Computed values

- LaAu₂Ge₂ (I4/mmm, tetragonal): HSEsol density of states within about 0.2 eV of the Fermi level 0.205 states/eV per atom
- LuZrPSe (R3m), on the lattice of ScZrPSe: SCAN+rVV10 density of states within about 0.2 eV of the Fermi level 0.264 states/eV per atom, mean Fermi velocity 3.632 10⁵ m/s
- InSn (P4/mmm, tetragonal), +1% uniaxial deformation along [100]: LDA density of states within about 0.2 eV of the Fermi level 0.513 states/eV per atom, mean Fermi velocity 11.06 10⁵ m/s
- Ca₂CuO₃ (Immm, orthorhombic), +1% uniaxial deformation along [001]: r²SCAN density of states within about 0.2 eV of the Fermi level 0.118 states/eV per atom, energy relative to the unstrained cell 0.789 meV/atom, uniaxial stress, positive in tension 2.072 GPa
- ZrTi2VGe2 (P4mm): r²SCAN density of states within about 0.2 eV of the Fermi level 0.869 states/eV per atom, Drude plasma energy (mean over directions) 3.532 eV, Drude plasma energy (in the basal plane) 3.972 eV, Drude plasma energy (along c) 2.423 eV, resistivity times mean free path, ρλ (mean over directions) 12.05 10⁻¹⁶ Ω m², resistivity times mean free path, ρλ (in the basal plane) 10.02 10⁻¹⁶ Ω m²
- Fe₂O₃ (R3̄c, rhombohedral): r2SCAN+SOC (remark: doubtful: the result may owe much to the strain of another method's geometry) density of states within about 0.2 eV of the Fermi level 0.636 states/eV per atom, largest spin moment on one atom 3.583 μB; vs experimental value: ordered moment = 5 μB (α, corundum, for Fe)
- MgRuGe₂O₆ (C2/m, monoclinic), with the lattice vectors of MgRuPb₂O₆: HSE03 density of states within about 0.2 eV of the Fermi level 0.164 states/eV per atom, spin polarisation near the Fermi level -4.50 %, largest spin moment on one atom 1.046 μB
- Ti₂LiAl₃ (Cmmm, orthorhombic): HSE06 density of states within about 0.2 eV of the Fermi level 0.285 states/eV per atom
- PdPtBr6 (R-3): r2SCAN+rVV10+SOC density of states within about 0.2 eV of the Fermi level 0.748 states/eV per atom
- NiPdZn2As2 (P-4m2), +1.5% uniaxial strain along [100], other dimensions held: HSE06 density of states within about 0.2 eV of the Fermi level 0.215 states/eV per atom, energy relative to the unstrained cell 1.709 meV/atom, uniaxial stress, positive in tension 2.287 GPa
- Ta₃V (P2/m, monoclinic): PBEsol density of states within about 0.2 eV of the Fermi level 1.479 states/eV per atom, mean Fermi velocity 3.676 10⁵ m/s, Drude plasma energy (mean over directions) 7.414 eV, resistivity times mean free path, ρλ (mean over directions) 4.608 10⁻¹⁶ Ω m²
- TiSi (P4/mmm, tetragonal), with the lattice vectors of TiAl: OFR2 density of states within about 0.2 eV of the Fermi level 0.557 states/eV per atom
- La2Ag2SiZn (P3m1): HSE03 density of states within about 0.2 eV of the Fermi level 0.760 states/eV per atom
- FeMn₄ (I4/m, tetragonal): PBEsol (remark: not the ground state; doubtful) density of states within about 0.2 eV of the Fermi level 1.539 states/eV per atom, shear modulus (Hill average) 152.0 GPa, Young's modulus (Hill average) 392.5 GPa, elastic constant C11 483.1 GPa, elastic constant C12 208.0 GPa, elastic constant C13 247.6 GPa
- Cr₂AlB (P6₃/mmc, hexagonal), -0.8% uniaxial deformation along [112̄0]: PBEsol density of states within about 0.2 eV of the Fermi level 0.884 states/eV per atom, energy relative to the unstrained cell 0.580 meV/atom, uniaxial stress, positive in tension -2.068 GPa
- Mo₃Rh (Immm, orthorhombic): LDA density of states within about 0.2 eV of the Fermi level 0.952 states/eV per atom, mean Fermi velocity 3.831 10⁵ m/s
- SrLaAl₂Si₂ (P3̄m1, trigonal): LDA (VWN) density of states within about 0.2 eV of the Fermi level 0.428 states/eV per atom
- La₂YSn (P4/mmm, tetragonal): HSE06 density of states within about 0.2 eV of the Fermi level 0.953 states/eV per atom, mean Fermi velocity 3.549 10⁵ m/s, shear modulus (Hill average) 28.51 GPa, Young's modulus (Hill average) 70.81 GPa, elastic constant C11 77.13 GPa, elastic constant C12 22.15 GPa
- YCo₂NiB (P4/mmm, tetragonal), with the lattice vectors of YRh₂NiB: PBEsol density of states within about 0.2 eV of the Fermi level 0.274 states/eV per atom, largest spin moment on one atom 0.000 μB
- InAs (P4/nmm, tetragonal): LDA (remark: doubtful) density of states within about 0.2 eV of the Fermi level 0.253 states/eV per atom
- TaCu3 (P4/mmm): SG4 density of states within about 0.2 eV of the Fermi level 0.654 states/eV per atom, mean Fermi velocity 4.801 10⁵ m/s
- VRu (P4/mmm): rMS-RPBEl density of states within about 0.2 eV of the Fermi level 1.570 states/eV per atom, mean Fermi velocity 3.121 10⁵ m/s
- AuCu4Sn (F-43m): r²SCAN density of states within about 0.2 eV of the Fermi level 0.343 states/eV per atom, Drude plasma energy (mean over directions) 7.285 eV, resistivity times mean free path, ρλ (mean over directions) 9.015 10⁻¹⁶ Ω m²
- V₄WRu (P4/mmm, tetragonal): rev-vdW-DF2 density of states within about 0.2 eV of the Fermi level 0.601 states/eV per atom